First-principles data

At the HSE06 hybrid DFT level, substitutional Mn in diamond cubic silicon (overall spin moment 3 μB when the defect charge is 0, 4 μB when it is -1) (remark: may be a broken-symmetry spin state; such values missed their lab check) shows a relaxation energy in charge state 0, from the equilibrium geometry of charge state -1 of 0.10 eV, a Huang–Rhys factor in charge state 0, starting from the geometry of charge state -1 of 5.3, a 1D effective phonon energy ħΩ, charge 0, 0/-1 CCD of 19 meV, a relaxation energy in charge state -1, from the equilibrium geometry of charge state 0 of 0.10 eV, a Huang–Rhys factor in charge state -1, starting from the geometry of charge state 0 of 5.4 and a 1D effective phonon energy ħΩ, charge -1, 0/-1 CCD of 19 meV.
According to r2SCAN meta-GGA, a pair made of B at the Si position and a H interstitial defect in beta-silicon nitride (net magnetization 0 μB (q = 0), 1 μB (q = -1), metastable geometry for q = -1) (remark: it has rearranged away from the named sites; one charge is never the lowest (negative U); from an extrapolated curve; such values missed their lab check) has a relaxation energy in charge state -1, from the equilibrium geometry of charge state 0 of 1.12 eV.
According to r2SCAN meta-GGA, Fe on Si's site in alpha-quartz SiO2 in P3221 (net spin 3 μB at charge +1 and 4 μB at charge 0) (remark: from an extrapolated curve; such values missed their lab check) has a relaxation energy in charge state +1, from the equilibrium geometry of charge state 0 of 0.91 eV and a Huang–Rhys factor in charge state +1, starting from the geometry of charge state 0 of 20.
At the DD-r2SCAN level, the O vacancy in baddeleyite-type hafnium oxide (O site surrounded by 4 Hf atoms averaging 2.20 Å away, m$_{tot}$(q = +1) = 1 μB, m$_{tot}$(q = 0) = 0 μB, q = +1 not in its ground-state configuration) (remark: such values missed their lab check) shows a relaxation energy in charge state +1, from the equilibrium geometry of charge state 0 of 1.03 eV, a Huang–Rhys factor in charge state +1, starting from the geometry of charge state 0 of 31, a 1D effective phonon energy ħΩ, charge +1, +1/0 CCD of 27 meV, a relaxation energy in charge state 0, from the equilibrium geometry of charge state +1 of 1.02 eV, a Huang–Rhys factor in charge state 0, starting from the geometry of charge state +1 of 30 and a 1D effective phonon energy ħΩ, charge 0, +1/0 CCD of 28 meV.
At the HISS level, a pair made of Sn at the Ga position and the N vacancy in wurtzite gallium nitride in P6$_{3}$mc (overall spin moment 1 μB when the defect charge is +1, 0 μB when it is 0) (remark: such values missed their lab check) shows a relaxation energy in charge state +1, from the equilibrium geometry of charge state 0 of 0.88 eV, a Huang–Rhys factor in charge state +1, starting from the geometry of charge state 0 of 50, a 1D effective phonon energy ħΩ, charge +1, +1/0 CCD of 15 meV, a relaxation energy in charge state 0, from the equilibrium geometry of charge state +1 of 0.89 eV, a Huang–Rhys factor in charge state 0, starting from the geometry of charge state +1 of 38 and a 1D effective phonon energy ħΩ, charge 0, +1/0 CCD of 21 meV.
At the HISS level, interstitial C in 4H-silicon carbide (net magnetization 2 μB (q = 0), 1 μB (q = -1), metastable geometry for q = -1) (remark: the spin is unsure; such values missed their lab check) shows a relaxation energy in charge state 0, from the equilibrium geometry of charge state -1 of 0.40 eV, a Huang–Rhys factor in charge state 0, starting from the geometry of charge state -1 of 4.6, a 1D effective phonon energy ħΩ, charge 0, 0/-1 CCD of 80 meV, a relaxation energy in charge state -1, from the equilibrium geometry of charge state 0 of 0.37 eV, a Huang–Rhys factor in charge state -1, starting from the geometry of charge state 0 of 4.3 and a 1D effective phonon energy ħΩ, charge -1, 0/-1 CCD of 80 meV.